First-principles data

Compound & Symmetry & System & Functional & Remark & Result \\
\hline
orthorhombic hafnium trialuminide (HfAl3) & No. 69 & - & HSE06 & - & density of states within about 0.4 eV of the Fermi energy 0.259 states/eV per atom \\
orthorhombic TiAl3Co2Cu4 & No. 38 & - & TM & - & density of states within about 0.4 eV of the Fermi energy 0.338 states/eV per atom; spin polarisation in the vicinity of the Fermi level 17.53 %; maximum local spin moment 0.723 μ_B \\
BaPt2Au3 & P6/mmm & - & r2SCAN & - & Voigt–Reuss–Hill shear modulus 42.68 GPa; E_VRH 114.4 GPa; elastic tensor component C11 150.0 GPa; elastic tensor component C12 84.71 GPa; elastic tensor component C13 101.8 GPa; elastic tensor component C33 231.8 GPa \\
cubic ZrTiZn4 & No. 216 & Ti_Zr^{×} center, cell size N_atoms = 24 & AM05 & - & density of states within about 0.4 eV of the Fermi energy 0.817 states/eV per atom; spin polarisation in the vicinity of the Fermi level -13.08 %; net magnetic moment of the simulation cell (spin only) 7.378 μ_B; maximum local spin moment 1.115 μ_B \\
tetragonal Sc3Ir2Cu & No. 123 & (110)-oriented surface, slab thickness = 8.9 Å & r2SCAN & - & electron work function 3.9 eV \\
tetragonal MnPd4Al5 & No. 123 & (110)-oriented surface, slab thickness = 8.5 Å & HSE06 & doubtful: it includes the strain energy of another functional's geometry & surface energy per unit area 1.1 J m⁻² \\
tetragonal TbAg2Si2 & No. 139 & - & HSE06 & - & density of states within about 0.4 eV of the Fermi energy 0.189 states/eV per atom; spin polarisation in the vicinity of the Fermi level 2.44 %; maximum local spin moment 6.084 μ_B \\
orthorhombic LaIrAl & No. 62 & (010)-oriented surface, slab thickness = 8.5 Å & PBEsol & - & electron work function 3.2 eV \\